Calculated properties

amorphous Al2O3 with 7.2 OH per nm², reaction C6H6O3P* + H* → PhPO3H2 at a full inhibitor layer of phenylphosphonic acid (bound by PhPO3H2 + OH* → PC6H6O3* + H2O; 3.6 per nm²), 1.11 nm² cell / transition-state theory on ωB97M-V//r2SCAN+rVV10 (remark: r2SCAN+rVV10 missed its lab check on layers' densities and losses; one patch of a glass that a learned potential made; the saddle may be that of another motion; the slab has a lower form; with estimated vibrations) / log10 of the rate constant of the forward reaction in s⁻¹ (250 °C) -1.6
a-Al2O3 on (-201)-oriented β-Ga2O3, O atom (bonded to 1 H at 1.07 Å and 3 Ga at 1.92 to 2.09 Å; bonded to the added H; 3.7 Å into the β-Ga2O3 from the interface) at an O vacancy with added H (charge +3; 4.6 Å into the β-Ga2O3 from the interface) in a stack / HSE06 ΔSCF (remark: atoms' shifts narrowly missed their lab check; one small model of the interface; the glass has partly ordered; includes a wider rearrangement of the stack; atoms move off their sites; the passivant doesn't stay bonded at the defect) / core-level O 1s binding-energy shift (relative to the same atom without the defect) 2.30 eV
Ru (P63/mmc), Cd on Ru's site at the coherent twin boundary on (10-11) / r2SCAN / Bader charge of Cd (on the tighter site in the fault plane) 0.20 e / distance from Cd to its nearest atom (on the tighter site in the fault plane) 2.625 Å / Bader charge of Cd (far from the fault) 0.26 e / distance from Cd to its nearest atom (far from the fault) 2.716 Å / relaxation volume (far from the fault) 5.0 Å³
sublimation Al2(C3H7S)6(s) → Al2(C3H7S)6(g) (C3H7S has SMILES CC(C)[S-]), molecular crystal, space group P-1, 1 formula unit per primitive cell, an ordered model of a disordered crystal / r2SCAN+rVV10//rev-vdW-DF2 (remark: the same calculation in rev-vdW-DF2 missed its lab check on differences between like compounds) / static sublimation energy (no vibrations) 168.9 kJ/mol / sublimation enthalpy at 298 K (estimated as the static energy minus 2RT) 163.9 kJ/mol